Computed values

Within DFT-HSE06, a Si dangling bond (backed by three C) with Sb in place of the Si near the interface of nitrided SiO2 on the polar faces of 4H-SiC (Si-face 4H-SiC(0001)/nitrided SiO2 interface 1, 0.7 Å on the 4H-SiC side) (remark: one site in one model) is found to have a net spin magnetic moment in charge state +1 of 1 μ_B, a length of the shortest bond formed by the Sb atom, with C, charge state +1 of 2.104 Å, an atomic charge of Sb in the intrinsic atomic orbital basis, charge state +1 of 1.16 e and a highest Hirshfeld atomic spin density, on Sb, q = +1 of 0.47 μ_B.